## tetragonal Ta$_8$AlGaGe$_2$ (#89), under biaxial strain of -2.4% in the (001) plane
DFT (r2SCAN) results
strain perpendicular to the (001) plane: 2.396 %

## tetragonal CdGeN$_2$ (cadmium germanium nitride) (#122), under biaxial strain of +0.8% in the (001) plane
DFT (r2SCAN) results
strain perpendicular to the (001) plane: -1.204 %